DFT results

Calculations on Lu2Rh2O7 pyrochlore with r²SCAN yield a free-carrier plasma frequency of 1.53 eV, a Fermi-surface rms average of vF of 1.97 ×10⁵ m/s, a ρ0 × λ of 43.0 ×10⁻¹⁶ Ω m² and a charge-current spin polarization Pj of -100 %.
Calculations on SrMgAsF (space group P4/nmm) with r²SCAN yield a Sr-site Vzz of 3.46 ×10²¹ V/m², an EFG asymmetry (Sr) of 0.00, a size of the Sr NMR quadrupolar coupling CQ of 25.5 MHz, a highest Sr NQR frequency of 4.25 MHz, a Mg-site Vzz of 0.191 ×10²¹ V/m² and an EFG asymmetry (Mg) of 0.00.
With r²SCAN, we obtain for Sc5Ni4Pd (space group P4/mmm) a modulus of elasticity in shear of 47.8 GPa, a modulus of elasticity in tension of 126 GPa, a Poisson's ratio of 0.32, a D_calc of 5.86 g cm⁻³, an incompressibility K of 118 GPa and a universal anisotropy index A^U of 0.00.
Calculations on HgCo(SCN)4 (space group I-4) with r²SCAN yield an E_above_hull of 293 meV atom⁻¹, a cohesive energy Ec of 4.60 eV atom⁻¹, a D_calc of 2.89 g cm⁻³ and a SOC-corrected formation energy of 0.155 eV atom⁻¹.
Calculations on Sr3P2S8 (space group P-3m1) with r2SCAN+SOC yield a valence-band spin splitting Δv of 0.00 meV, a spin-splitting coefficient αVB of 0.00 eV Å, a conduction-band spin splitting of 0.00 meV and a CB spin-splitting coefficient α of 0.00 eV Å.
With r²SCAN, we obtain for RbBaZn2F8 (space group I-4) a volume per atom of 17 Å3/atom.
Calculations on Ba2CdBr6 (space group P21/c) with r2SCAN+rVV10 yield a VB1–VB2 splitting of 0.00 eV.
Calculations on TbGa3 (space group Pm-3m) with r²SCAN yield a modulus of elasticity in shear of 42.6 GPa, a modulus of elasticity in tension of 107 GPa, a Poisson's ratio of 0.26, a D_calc of 7.99 g cm⁻³, an incompressibility K of 74.3 GPa and a universal anisotropy index A^U of 0.00.
With r²SCAN, we obtain for RbCoH3 (space group P6_3/mmc) an imaginary part of the interband dielectric function at 3 eV of 0.59 and an imaginary part of the interband dielectric function at 5 eV of 0.92.
Calculations on MoSbOF9 (space group P2_1/c) with r2SCAN+rVV10 yield a pressure derivative of the band gap of 46.1 meV/GPa, a computed band gap volume deformation potential of -0.83 eV, a computed derivative of the smallest direct gap with respect to ln V of -0.84 eV and an incompressibility K of 18.0 GPa.
Calculations on Rb3LiU2Te6 (space group C2/m) with r2SCAN+rVV10 yield a first-neighbor distance r(U–Te) of 3.07 Å, a first-neighbor distance r(Li–Te) of 3.14 Å and a first-neighbor distance r(Rb–Te) of 3.59 Å.
With r²SCAN, we obtain for Sc4Co3Ga16 (space group P4/mmm) an ε1 at 633 nm of 6.1 and an optical dielectric constant (imaginary part, 633 nm) of 29.